Q: What does LDA give for a Sc5Ga2N7(100) slab (space group C2/m, monoclinic) (9.8 Å film)?
A: The VBM depth below vacuum is 5.2 eV.

Q: What does optPBE-vdW give for a neutral Zn vacancy (site 2 of 3) in Zn6S5Te (space group C2) (36-atom cell)?
A: The calculated maximum bandgap in the neighbourhood of the Fermi energy is 1.811 eV and the calculated E_LUMO − E_HOMO is 0.000 eV.

Task: estimate the BLYP result for Si-site Te (Te_Si) in CdSiP2 (space group I-42d, tetragonal) (1 in 10) (remark: doubtful: it includes the strain energy of another functional's geometry).
Answer: ΔE_sub 2.8 eV

Q: What does HSE give for TaZn7 (space group Fm-3m, cubic)?
A: The density of states N(E) averaged over approximately EF ± 0.4 eV is 0.243 states/eV per atom.

Q: What does r2SCAN+rVV10 give for a Hf4CoBi2(101) slab (space group I4/mcm, tetragonal) (11.5 Å film)?
A: The surface energy is 1.8 J/m2.

Task: estimate the SevenNet-0 (machine-learned potential) result for SrMoF6 (space group I4/m, tetragonal).
Answer: bulk modulus B0 29 GPa

Task: estimate the SCAN result for ordered Mg0.5Cd1.5Ge (space group Pn-3m, cubic).
Answer: calculated energy gap 0.0 eV

Task: estimate the HSE result for WIr5Al4 (space group P4/mmm, tetragonal).
Answer: calculated energy gap 0.0 eV

Q: What does GGA-PBEsol give for a LaHf2Ir2(100) slab (space group I4/mmm, tetragonal) (8.9 Å film)?
A: The density of states N(E) averaged over approximately EF ± 0.2 eV is 1.202 states/eV per atom.

Task: estimate the LDA result for an Y2GeSb(001) slab (space group Cmcm, orthorhombic) (8.2 Å film).
Answer: density of states N(E) averaged over approximately EF ± 0.2 eV 0.476 states/eV per atom

Task: estimate the r2SCAN+SOC result for the (100) surface of Pt2PdB (space group Cmcm) (5.1 Å film).
Answer: density of states N(E) averaged over approximately EF ± 0.2 eV 0.512 states/eV per atom

Q: What does rMS-RPBEl give for Cr-site Mn (Mn_Cr) in WCr4Al (space group F-43m, cubic) (1 in 16) (remark: doubtful: it includes the strain energy of another functional's geometry)?
A: The ΔE_sub is -0.1 eV.

Q: What does r²SCAN give for ordered Ta1.5Nb0.5Ru (space group Amm2, orthorhombic)?
A: The volumetric mass density is 14.06 g/cm3, the mean nearest-neighbour distance is 2.746 Å, the a-axis lattice constant is 4.508 Å, the lattice constant b is 4.504 Å, the cell parameter along the c axis is 9.745 Å and the mean interatomic distance between tantalum and its 14 nearest neighbouring atoms is 2.965 Å.

Task: estimate the r2SCAN+SOC result for a Ta4Ga2N(100) slab (space group Pbam, orthorhombic) (7.2 Å film).
Answer: work function Φ 4.4 eV

Q: What does r²SCAN give for Cd-site Cu (Cu_Cd) (site 3 of 6) in Cd6ZnSTe6 (space group P1, triclinic) (1 in 12)?
A: The ΔE_sub is 1.4 eV.

Q: What does DD-RSH-CAM give for Ta-site Sr (Sr_Ta) in Ba2LaTaO6 (space group R-3, rhombohedral) (1 in 4) (remark: doubtful)?
A: The calculated maximum bandgap in the neighbourhood of the Fermi energy is 3.008 eV and the calculated E_LUMO − E_HOMO is 3.008 eV.

Q: What does TM give for HfTiSnS6 (space group Cm, monoclinic)?
A: The strong optical absorption onset E_onset at 10 μm⁻¹ is 1.496 eV, the R(589 nm) is 36.94 %, the optical constant n at 589 nm is 3.424, the absorption index k at 589 nm is 1.465, the optical constant n at 193 nm is 2.188 and the absorption index k at 193 nm is 1.915.

Task: estimate the r²SCAN result for Pt-site Ni (Ni_Pt) (4-fold site) in Ca2TaPt3Si4 (space group C222, orthorhombic) (1 in 9).
Answer: a-axis lattice constant 5.788 Å, lattice constant b 5.790 Å, cell parameter along the c axis 10.60 Å, mean distance between the dopant and its 4 nearest neighbours 2.493 Å and lattice volume change on a per-atom basis -0.750 %

Q: What does GGA-PBEsol give for Mn3Fe8Si5 (space group Pm-3m, cubic)?
A: The a-axis lattice constant is 5.506 Å, the volumetric mass density is 7.482 g/cm3, the mean nearest-neighbour distance is 2.367 Å and the mean interatomic distance between iron and its 14 nearest neighbouring atoms is 2.542 Å.

Task: estimate the MACE-MPA-0 (machine-learned potential) result for Y3Cu4Zn2 (space group C2/m, monoclinic).
Answer: volume 19 A^3/atom

Task: estimate the GGA-PBEsol result for NaLa2TlSe2S2 (space group P2/m, monoclinic).
Answer: volumetric mass density 5.312 g/cm3, mean nearest-neighbour distance 2.946 Å, a-axis lattice constant 7.414 Å, lattice constant b 4.290 Å, cell parameter along the c axis 7.488 Å and β (conventional cell) 107.3 deg

Task: estimate the GGA-PBEsol result for Mg2Ru2Sn (space group P4/mbm, tetragonal).
Answer: calculated energy gap 0.0 eV

Q: What does GGA-PBEsol give for Se-site Te (Te_Se) in Cu2InSeS2 (space group Cc, monoclinic) (1 in 6)?
A: The density of states N(E) averaged over approximately EF ± 0.4 eV is 0.446 states/eV per atom.

Q: What does r²SCAN give for a neutral vacancy on the Zr sublattice (V_Zr) (site 3 of 3) in Zr5CN4 (space group Immm, orthorhombic) (30-atom cell, from the pure elements)?
A: The ΔEf is 4.2 eV.